DFT results

Cd5Hg3Te8 in Pm, no. 6, Pm order with 46% unlike pairs by LDA → energy relative to the Pm order with 33% unlike pairs 0.417 meV/atom
GaAl3N4 in Cm, no. 8 by PET-MAD-S 1.6 (machine-learned potential) → energy relative to the Pm order with 33% unlike pairs -0.570 meV/atom